DFT results

At the PBEsol ΔSCF on r2SCAN+rVV10 geometries level, a Xe atom (bonded to La of the surface) of reacted XeF2 (split into Xe (on La) and 2 × F (on La)) on pristine hexagonal La2O3(0001) (surface concentration Γ = 0.83 nm⁻²) (remark: its lab check passed, but had no case like this; other products may be lower; a little less sure, as it converged slowly) shows a Xe 3d5/2 binding energy (referenced to the vacuum level of the adsorbate-free surface, calibrated to one measured line) of 675.95 eV.